Task: estimate the DFT (PBEsol) result for the point defect V_C[0] (next to 2 Hf and 4 Nb) in Hf₄NbC₂N₃ in #107 (supercell size: 50 atoms).
Answer: density of states within about 0.4 eV of the Fermi level 0.296 states/eV per atom

Q: What does SCAN give for a freestanding sheet of PbZnTe₂ in #160 (3-layer-thick film)?
A: The calculated smallest direct gap is 1.206 eV.

Q: What does hybrid DFT (HSE06) give for a neutral C vacancy (next to 1 Mo and 3 Si) in Ti2Si2MoC5 in R3m (40-atom cell, from the pure elements) (remark: doubtful: it includes the strain energy of another functional's geometry)?
A: The formation energy is 1.3 eV.

Task: estimate the r2SCAN+rVV10 result for Fe substituting for Mo (next to 4 Se and 2 Te) in TaMoSe3Te in Pmm2 (25% Fe).
Answer: density of states within about 0.4 eV of the Fermi level 0.472 states/eV per atom